Simulation summary

| compound | symmetry | case | method | remark | result |
|---|---|---|---|---|---|
| a free-standing (111) film of 6 cation layers cut from cubic (fluorite, Fm-3m) CeO2 | - | 1×2 cell, bare, doped with 1 Zr for Ce per 102 Å² cell, dopants in the second cation layer | LDA on r2SCAN+rVV10 geometries | the same calculation in r2SCAN+rVV10 missed its lab check | segregation energy from the film's middle (negative if favorable) -0.016 eV per Zr |
| the reaction NiCl2* → NiCl* + Cl* on Si-terminated NiSi2(111) precovered with 7.8 H per nm² | - | 1.15 nm² cell | rev-vdW-DF2 | the layer rearranges into a higher form than its reference, and a lower one may exist | stretched Ni-Cl bond length in the TS geometry (bond breaking) 3.65 angstrom; rigid-slab imaginary frequency at the first-order saddle point, given as a positive number 34 cm^-1; q_ads(TS), net Bader charge -1.30 e; ΔZPE‡ (forward) 0.00 eV |
| substitutional Ag at the Ti site 3.8 Å below the Si/Ti-terminated Ti₅Si₃(0001) surface | - | - | BEEF-vdW on rescaled rev-vdW-DF2 geometries | the same calculation in rev-vdW-DF2 missed its lab check on pure metals | substitution energy of Ag for Ti relative to bulk Ag and bulk Ti 2.34 eV |
| cubic diamond (C) | - | carbon–hydrogen complex (Cᵢ–Hᵢ), charge 0, Cs symmetry, local vibrational mode: the 7th highest of 7, mostly of atoms other than the defect's H and C | r²SCAN | - | Δω_harm (¹²C→¹³C at defect C) -1.4 cm^-1 |
| α-cristobalite SiO2(101) with 4.9 single silanols per nm² | - | reaction O-SiH2(NHtBu)* + NH3 → O-SiH(NH2)(NHtBu)* + H2 (co-reactant's ligand exchange; following O-H* + SiH2(NHtBu)2 → O-SiH2(NHtBu)* + tBuNH2; the grafted Si is bonded to one O of the surface), 1.63 nm² cell | transition-state theory on HSE06-D3(BJ)//r2SCAN+rVV10 with a CCSD(T) cluster correction | r2SCAN+rVV10 missed its lab check on barriers; a higher saddle may lie on the way | log10(k_f/s⁻¹) at 300 °C starting from the adsorbed pre-reaction complex -4.4; log10(k_f/s⁻¹) at 400 °C starting from the adsorbed pre-reaction complex -2.1 |
| *CH₃C(CH₃)C(CH₃)CH₃ → *CH₃C(CH₂)C(CH₃)CH₃ + *H on the Al/Ru-terminated RuAl(110) facet | - | - | rev-vdW-DF2 | not checked against measurements | Δ_rE for separately adsorbed species -0.57 eV |
| amorphous indium zinc oxide with an atomic In:Zn ratio of 2:1 | - | O atom (neighbours Zn at 1.96 Å (which has 4 O), In at 2.04 Å (5 O), In at 2.13 Å (6 O)), sample 6, generated by quenching, no defect introduced, smeared by 1 eV, energy axis anchored to the peak position measured for ZnO | r2SCAN with half a core hole | such values missed their lab check; a learned potential made the glass | E_onset (O K-edge, σ = 0.25 Mb) 531.44 eV; centroid energy of the O K-edge absorption spectrum between 528 and 548 eV 538.41 eV; O K-edge XAS peak position (1st of 3 peaks) 533.5 eV; O K-edge absorption peak energy (2nd of 3 peaks) 537.3 eV; O K-edge XAS peak energy E_peak (3rd of 3) 545.6 eV |
| bare amorphous InGaZnO₄ substrate | - | Hf atom (in C4H12HfN2; bonded to 2 N, and to 3 O of the surface) of the adsorbed product of the step Hf(NMe2)3* → Hf(NMe2)2* + NMe2* (earlier: Hf(NMe2)4 dissociates at its bond to NMe2), adsorbed at a surface density of 0.86 × 10¹⁴ per cm² | r2SCAN on r2SCAN+rVV10 geometries | one small patch, and a learned potential made the glass; the product may have lower forms | ground-state Bader charge of Hf 2.49 e; final-state partial charge on Hf from Bader analysis, including the charge of the core hole 2.56 e; number of electrons gained by the adsorbate on core-hole formation from Bader analysis, which overestimates the charge transfer 0.50 |
| bare Mo(110) surface | - | gain peak (mostly the bend of CH bonded to two C, Mo and Pt) in the infrared difference spectrum (after less before, reacting groups only, field normal to the surface, 20 cm-1 line width) of the step Pt(MeCp)Me3 → Pt(MeCp)Me2* + Me*, supercell cross-section 1.1 nm² | r2SCAN+rVV10 | such values missed their lab check in r2SCAN+rVV10; other bonds also changed, which the equation doesn't show; the product may have lower forms | wave number (harmonic) 1036 cm^-1 |
| amorphous GeSe2 | - | one NH3 molecule | r2SCAN+rVV10 | not checked against measurements; a learned potential made the glass; in some cells counted from a lower form of the glass | incorporation energy at the lowest-energy site (relative to the isolated gas species, negative if bound, median of 5 supercells) -0.67 eV; median of the minimum-energy-site solution energies of 5 cells (ZPVE included, free gas as reference, negative means bound) -0.60 eV |
| δ-ZnCl2(100) | - | top Zn atom (originally bonded to 4 Cl) carrying 2 PEt3, 1.82 nm² cell | r2SCAN+rVV10 | - | Bader atomic charge of Zn 0.94 e; combined Bader charge of the ligands 0.58 e; Zn atom outward displacement 1.62 angstrom; shortest Zn-surface bond distance, d_min 2.39 angstrom; remaining surface coordination of the Zn atom, ligands excluded 3 |
| N-substituted o-HfO₂ (Pca2₁, polar) with N on 3.12% of anion sites and compensating vacancies on 1.56% of O sites | - | (111) film, biaxial strain of +2%, Hf₃₂O₆₁N₂ cell, homogeneous reversal via Pbcm in which oxygen passes through the cation planes | PBEsol | not checked against measurements | ferroelectric switching barrier 181.0 meV per formula unit; energy offset of the reversed-polarization state from the starting state, without dopant migration 15.3 meV per formula unit; spontaneous polarization P_s (half the switched charge along c) 70.3 μC/cm2 |
| free-standing (010) slab of polar orthorhombic (Pca21) ZrO₂ with 6 cation layers | - | c is the polar axis, 2×1 in-plane supercell, bare, 1 Si on Zr sites per 54 Å² cell, in the outermost cation layer | r2SCAN on r2SCAN+rVV10 geometries | not checked against measurements | solution energy with α-cristobalite consumed and monoclinic ZrO₂ released -0.172 eV per Si; vacuum-level offset of the doped film minus that of the undoped film (dopant-side face relative to the opposite face) -0.12 eV |
| Ru | P6₃/mmc | periodically ordered alloy containing 1 Ge_Ru per 16 Ru lattice sites, neutral Ru₁₅Ge supercell, space group P6̄m2, uniaxial tension along [0001], all other stress components relaxed | r²SCAN | run without spin, though a magnetic state lies lower at the highest stress | transverse strain ε_⊥ orthogonal to [21̄1̄0] and the load under an applied tensile strain of 11.2% -2.2 %; transverse strain ε_⊥ orthogonal to [21̄1̄0] and the load under an applied tensile strain of 12.5% -2.4 %; transverse strain ε_⊥ orthogonal to [21̄1̄0] and the load under an applied tensile strain of 15% -2.9 % |
| layered hexagonal (held flat) Al0.75Sc0.25N with Ca on 2.08% of the cation sites and Si on 2.08% of the cation sites | - | stress-free, one quasi-random Al34Sc12SiCaN48 cell | PBEsol | not checked against measurements | a-axis lattice constant 3.414 angstrom; unit-cell parameter c 4.245 angstrom |
| BiSbTe₃ | P2/m | cadmium at the bismuth position (Cd(Bi)), chemically ordered alloy | r2SCAN+rVV10 with HSE06 band edges | this method missed its lab check | highest thermodynamically stable charge state 0.00 e; lower end of the stable charge-state range -1 e |
| ClF3 adsorbed on bare Pt(111) | - | coverage 0.94 per nm², intact | r2SCAN+rVV10 | this method missed its lab check; at best metastable, as a reacted form is lower in r2SCAN+rVV10 | E_slab+ads − E_slab − E_ads,free -0.45 eV |
| amorphous In-Ga-Zn-O (In:Ga:Zn = 3:2:1) | - | O atom (bonded to 1 In, 1 Ga and 2 Zn; 2.82 Å from the defect) at interstitial H (charge +1; as a hydroxyl; nearest metals Zn at 2.4 Å, Ga at 2.5 Å, Zn at 2.5 Å, In at 2.9 Å and In at 3.1 Å) | r²SCAN | such values missed their lab check; a learned potential made the glass | oxygen-17 quadrupolar coupling C_Q -3.05 MHz; quadrupolar asymmetry 0.81 |
| clean GaSb(110) | - | reaction AsH2C(CH3)3(g) → AsHC(CH3)3* + H* (dissociative adsorption; AsHC(CH3)3 goes to the Ga atom and H to the Sb atom) at two bonded surface atoms (bare Ga and bare Sb), 1.58 nm² cell | r2SCAN+rVV10 | not checked against measurements | adsorption energy before reaction (negative if bound) -0.98 eV; reaction energy from separated reactants to product -0.65 eV |
| O vacancy near the interface of a-Al₂O₃ on ML MoS₂ | - | interface 1, depth 5.2 Å into a-Al₂O₃, 3 aluminum neighbors | TASK | one site in one model; shallow levels aren't counted; a lower structure may be missing | stable charge state across the band gap of monolayer MoS₂ 2 e |
| oxygen vacancy in amorphous indium–gallium oxide (In:Ga atomic ratio 1:2) | - | sample #4, 180 atoms | r2SCAN + transition-state theory | a learned potential made the glass; not checked against measurements; corrected for the glass's own relaxation | Arrhenius pre-exponential of the diffusivity as log10(D_0 in cm²/s), q = +2, T = 100–400 °C -2.0 |
| m-ZrO₂ | - | chlorine–vacancy complex (Cl(O)–Va(O)), charge 0, spin 1/2, on the O site with 3 Zr at a mean 2.09 Å and the O site with 3 Zr at a mean 2.09 Å, about C1 symmetry, nucleus: Zr with 5 O at 2.11 to 2.34 Å and 1 Cl at 2.42 Å, with the most spin | HSE06 | - | atomic spin population (Voronoi partitioning) 0.495 electrons; net s-electron spin within the atom's projector augmented-wave sphere 0.039 electrons; p contribution to the site's PAW-sphere spin magnetisation 0.001 electrons; atomic d spin population ρ_d (PAW sphere) 0.322 electrons; f-projected spin magnetization within the atom's PAW sphere 0.001 electrons |
| diamond cubic Si | - | sulfur–antimony complex (S(Si)–Sb(Si)), charge 0, spin 1/2, about C3v symmetry, nucleus: S with 3 Si at 2.31 Å, part of the defect, 2.31 Å from the atom with the most spin | r2SCAN on HSE06 geometries | the cell is far too small for this state | quadrupole coupling constant (QCC) eQV_zz/h for sulfur-33 27.2 MHz; atomic spin population (Voronoi partitioning) 0.028 electrons |
| BPSG (Si₂₈B₆P₄O₇₅ model, Si:B:P = 14:3:2) | - | reaction Si-O + HBr → Si-Br + H-O of one molecule with one Si-O bond, search over bonds of this kind, lowest result | PBE0-D3(BJ) on r2SCAN+rVV10 geometries | barely checked against measurements; the glass is a bond-switching model; probably about 0.2 eV too low, to judge by coupled cluster on molecules; a higher saddle may lie on the way | TS energy (relative to the isolated molecule and bare glass) 0.69 eV |
| Br transfer from adsorbed SiBr₃CH₃ to the Mo/Si-terminated tetragonal MoSi₂(110) surface to give SiBr₂CH₃* and Br* | - | - | harmonic transition-state theory on rev-vdW-DF2 | this method missed its lab check on barriers; further bonds break past the saddle | log10(k_1/s⁻¹), forward step, T = 200 °C 9.0; log10(k_1/s⁻¹), forward step, T = 300 °C 9.7; log10(k_1/s⁻¹), forward step, T = 400 °C 10.1; log10 of the reverse rate constant in s⁻¹ at 300 °C, per site at unit coverages 4.8; log10 of the fraction of gas-phase collisions with the surface that lead to reaction at 300 °C 0.0 |
| zinc blende Si₀.₅Ge₀.₅ | - | zinc interstitial (Znᵢ), an ordered alloy, charge +1, spin 1/2, about Td symmetry, nucleus: Si with 4 Ge at 2.40 Å, 9.91 Å from the atom with the most spin, mean of 12 alike | HSE06 | the isotropic part lacks core polarization | ²⁹Si HFC A_xx (principal value of smallest magnitude) -2.94 MHz; middle principal silicon-29 HFC value by magnitude -3.06 MHz; ²⁹Si principal hyperfine coupling constant of largest magnitude -4.13 MHz |
| gaseous AlCl2(OMe) | - | name: dichloro(methoxo)aluminium | G0W0@ωB97X-D3(BJ)//ωB97X-D3(BJ) | - | ionization energy of occupied level 1, counted from the highest, degenerate levels grouped 11.6 eV |
| S adatom on W(110) | - | - | RPBE | the same calculation in r2SCAN+rVV10 missed its lab check on barriers | surface migration energy by the hopping mechanism, easiest direction 0.606 eV |
| Zn2SnO4 (P4122) with Ce on 12.5% of the Zn sites (3.1×10²¹ cm⁻³) | - | periodic array of neutral dopants, site beside 4 O, at the undoped r2SCAN lattice, no spin-orbit coupling | LAK on r2SCAN geometries | the same calculation in HSE06 missed its lab check; the mass is rough, as the band is strongly mixed | electron optical effective mass 0.608 m_e; unscreened free-carrier plasma energy 2.65 eV |
| the transition state of the gas-phase ligand exchange AlH(CH3)Cl + SiH4 → AlH2Cl + SiH3CH3 | - | singlet path | ωB97X-D3(BJ) | - | r_Si–C (forming bond) 2.26 angstrom; Mayer bond order of the incipient Si···C bond 0.52 |
| wurtzite ZnO | P63mc | P on O's site, net spin 1 μB at charge +6 and 0 μB at charge +5 | DD-r2SCAN | it has rearranged away from the named sites; the same atoms are lower as another defect; an unsure charge correction; such values missed their lab check | vertical optical emission energy, conduction band to defect, charge +6 before capture 1.70 eV; optical ionization energy (vertical) for hole detrapping from charge +6 1.65 eV |
| silver (111) surface, bare before adsorption, with 27.8 × 10¹⁴ H atoms/cm² adsorbed | - | reaction 1/2 H2(g) → H(surface), 0.86 nm^2 surface supercell | rev-vdW-DF2//r2SCAN+rVV10 | r2SCAN+rVV10 missed its lab check; a rebuilt layer, which a real surface needn't reach | average ΔE of reaction over the coverage range from zero to the present coverage 0.41 eV; ΔE_r averaged over the coverage interval starting at 20.9 nm⁻² and ending at this coverage 0.56 eV |